Computed values

formula & symmetry & functional & density of states within about 0.2 eV of the Fermi level [states/eV per atom] & Drude plasma energy (mean over directions) [eV] & Drude plasma energy (in the basal plane) [eV] & Drude plasma energy (along c) [eV] & resistivity times mean free path, ρλ (mean over directions) [10⁻¹⁶ Ω m²] & resistivity times mean free path, ρλ (in the basal plane) [10⁻¹⁶ Ω m²] \\
\hline
hexagonal La-Au compound LaAu5 & P6/mmm & r2SCAN meta-GGA & 0.511 & 5.077 & 3.730 & 7.036 & 15.61 & 25.70 \\